Calculated properties

We ran r2SCAN+rVV10 on the H2/Ge(100) adsorption system, bare p(2×2) substrate with buckled dimers (undissociated, 0.78 molecules/nm²) and found that its shortest adsorbate-surface H(ads)···Ge(surf) contact (non-bonded) is 2.94 Å and its largest change in H–H bond distance upon adsorption is 0.005 Å.